compound & symmetry & system & theory & remark & result \\
\hline
Si(100)-(2×1):H with H–Si–Si–H dimers & - & Cl atom (in Cl3Sn; bonded to Sn; one of 3 alike) of reacted SnCl4 (split into Cl3Sn (on Si) and Cl (on Si)), coverage 0.85 × 10¹⁴ cm⁻² & r2SCAN on r2SCAN+rVV10 geometries & other products may be lower & Bader atomic charge q(Cl) in the electronic ground state -0.56 e; Bader charge of Cl with the core hole (hole charge included) 0.09 e; increase in the adsorbate's Bader electron population with the core hole (an overestimate of the charge transfer) 0.32; spread of the Cl 2p3/2 initial-state shifts across like atoms (highest minus lowest) 0.11 eV \\
bare W(110) & - & Cl atom (in AlCl; bonded to Al) of reacted AlCl3 (split into AlCl (on W) and 2 × Cl (on W)), coverage 0.88 per nm² & r2SCAN on r2SCAN+rVV10 geometries & other products may be lower & Bader atomic charge q(Cl) in the electronic ground state -0.82 e \\
bare NiAl(110) surface & - & Cl atom (bonded to Ti, and to Al of the surface; one of 4 alike) of intact adsorbed TiCl4, coverage 1.08 × 10¹⁴ cm⁻² & r2SCAN on r2SCAN+rVV10 geometries & - & Bader atomic charge q(Cl) in the electronic ground state -0.72 e; Bader charge of Cl with the core hole (hole charge included) -0.09 e; increase in the adsorbate's Bader electron population with the core hole (an overestimate of the charge transfer) 0.55 \\
monoclinic zirconium dioxide & P2_1/c & (Cl_{O}–O_{i}) defect complex, charge -1, on the O site with 3 Zr at 2.05 to 2.16 Å, atom: Cl with 4 Zr at 2.47 to 2.84 Å and 10 O at 2.53 to 3.05 Å, part of the defect & DFT-r2SCAN & - & ground-state q_Bader(Cl) -0.69 e \\
clean Mo(110) surface & - & Cl atom (bonded to 3 Mo of the surface) of the adsorbed product of the step BCl3 → BCl2* + Cl*, coverage 0.89 × 10¹⁴ cm⁻² & r2SCAN on r2SCAN+rVV10 geometries & the product may have lower forms & Bader atomic charge q(Cl) in the electronic ground state -0.65 e; Bader charge of Cl with the core hole (hole charge included) -0.12 e; increase in the adsorbate's Bader electron population with the core hole (an overestimate of the charge transfer) 0.51 \\
α-cristobalite SiO2(101) surface with 2.4 OSi(CH3)3 and 2.4 OH groups per nm² & - & Cl atom (bonded to Ta; Cl-Ta 2.32 Å; one of 4 alike) of intact adsorbed TaCl5, coverage 0.61 × 10¹⁴ cm⁻² & r2SCAN on r2SCAN+rVV10 geometries & one of several forms of this termination & Bader atomic charge q(Cl) in the electronic ground state -0.51 e; Bader charge of Cl with the core hole (hole charge included) 0.09 e; increase in the adsorbate's Bader electron population with the core hole (an overestimate of the charge transfer) 0.12; spread of the Cl 2p3/2 initial-state shifts across like atoms (highest minus lowest) 0.19 eV \\
hydroxylated monoclinic HfO2(-111), with 2.3 terminal OH and 2.3 bridging OH per nm² & - & Cl atom (bonded to Hf, and to Hf of the surface; accepting an H bond from O; one of 2 alike) of intact adsorbed HfCl4, coverage 0.76 per nm² & r2SCAN on r2SCAN+rVV10 geometries & partly dissociated, with a bond stretched by over 18%; at best metastable, as a reacted form is lower; a bond of the surface opens & Bader atomic charge q(Cl) in the electronic ground state -0.70 e; Bader charge of Cl with the core hole (hole charge included) 0.01 e; increase in the adsorbate's Bader electron population with the core hole (an overestimate of the charge transfer) 0.21; spread of the Cl 2p3/2 initial-state shifts across like atoms (highest minus lowest) 0.05 eV \\
clean Rh(111) surface & - & Cl atom (in AlCl2; bonded to Al) of reacted AlCl3 (split into AlCl2 (on Rh) and Cl (on Rh)), coverage 1.01 × 10¹⁴ cm⁻² & r2SCAN on r2SCAN+rVV10 geometries & other products may be lower & Bader atomic charge q(Cl) in the electronic ground state -0.79 e; Bader charge of Cl with the core hole (hole charge included) -0.04 e; increase in the adsorbate's Bader electron population with the core hole (an overestimate of the charge transfer) 0.60 \\
p(2×2)-O/Ir(111) (0.25 ML, fcc hollow) & - & Cl atom (bonded to Ir of the surface) of reacted Si2Cl6 (split into Cl2Si (on Ir and O), Cl3OSi (with O from the slab, on Ir) and Cl (on Ir)), coverage 0.98 × 10¹⁴ cm⁻² & r2SCAN on r2SCAN+rVV10 geometries & other products may be lower & Bader atomic charge q(Cl) in the electronic ground state -0.41 e; Bader charge of Cl with the core hole (hole charge included) 0.05 e; increase in the adsorbate's Bader electron population with the core hole (an overestimate of the charge transfer) 0.64 \\
β-Si3N4(0001) with 6.0 NH2 and 6.0 NH per nm² & - & Cl atom (in Cl3Zr; bonded to Zr) of the adsorbed product of the step N-H* + ZrCl4 → N-ZrCl3* + HCl, coverage 0.67 per nm² & r2SCAN on r2SCAN+rVV10 geometries & the product may have lower forms & Bader atomic charge q(Cl) in the electronic ground state -0.69 e; Bader charge of Cl with the core hole (hole charge included) 0.04 e; increase in the adsorbate's Bader electron population with the core hole (an overestimate of the charge transfer) 0.24 \\
AlOs & Pm-3m & point defect Cl_{i}, most favorable position, Cl surrounded by 2 Al and 4 Os atoms & DFT-r2SCAN & - & Bader charge on Cl -1.01 e; chlorine atomic volume V from Bader partitioning 13.1 Å^3 \\
bare amorphous InGaZnO4 & - & Cl atom (in Cl3Si; bonded to Si, and to Zn of the surface) of reacted SiCl4 (split into Cl3Si (on O and Zn) and Cl (on Ga)), coverage 0.86 per nm² & r2SCAN on r2SCAN+rVV10 geometries & one small patch, and a learned potential made the glass; other products may be lower & Bader atomic charge q(Cl) in the electronic ground state -0.71 e; Bader charge of Cl with the core hole (hole charge included) 0.00 e; increase in the adsorbate's Bader electron population with the core hole (an overestimate of the charge transfer) 0.19 \\
Mo3Al & Pm-3n & interstitial Cl, most stable site, Cl next to 3 Mo and 2 Al & DFT-r2SCAN & - & Bader charge on Cl -1.21 e; chlorine atomic volume V from Bader partitioning 14.5 Å^3 \\
bare α-Al2O3(0001) & - & Cl atom (bonded to O of the surface) of reacted Cl2 (split into Cl (on O) and Cl (on Al)), coverage 0.73 per nm² & r2SCAN on r2SCAN+rVV10 geometries & other products may be lower & Bader atomic charge q(Cl) in the electronic ground state 0.28 e \\
bare Pnma-NiSi(010) (shortest cell edge along b) & - & Cl atom (bonded to Al) of intact adsorbed AlCl3, coverage 0.89 × 10¹⁴ cm⁻² & r2SCAN on r2SCAN+rVV10 geometries & the thin slab distorts; the surface is metastable, as it has a lower form; a charge-transfer final state, so the main line may lie higher & Bader charge of Cl with the core hole (hole charge included) -0.03 e; increase in the adsorbate's Bader electron population with the core hole (an overestimate of the charge transfer) 0.53 \\
bixbyite In2O3 exposing an adsorbate-free (111) plane & - & Cl atom (in Cl3Hf; bonded to Hf, and to In of the surface) of the adsorbed product of the step HfCl4 → HfCl3* + Cl*, coverage 0.56 × 10¹⁴ cm⁻² & r2SCAN on r2SCAN+rVV10 geometries & the product may have lower forms & Bader atomic charge q(Cl) in the electronic ground state -0.69 e; Bader charge of Cl with the core hole (hole charge included) 0.03 e; increase in the adsorbate's Bader electron population with the core hole (an overestimate of the charge transfer) 0.23 \\